W₄S₃Se₂Te₃ (Pm) was studied in r2SCAN+rVV10, where its lattice constant a equals 5.975 Å, its lattice constant b equals 3.307 Å, its lattice constant c equals 14.01 Å, its density equals 8.232 g/cm³, its mean distance to the nearest neighbour equals 2.539 Å and its β of the conventional cell equals 91.20 °.

Cd₃Se₄ (C2/m) was studied in r2SCAN, where its calculated smallest direct gap equals 0.573 eV.

PtAl4 (Ccce) (on the lattice of CoAl4) was studied in RPBE, where its density of states within about 0.2 eV of the Fermi level equals 0.406 states/eV per atom.

HfO₂ (Pbcn) was studied in PBE0, where its calculated band gap equals 7.2 eV. Experiment gives HfO2 (amorphous) a band gap of 5.7 eV (electron energy loss spectroscopy).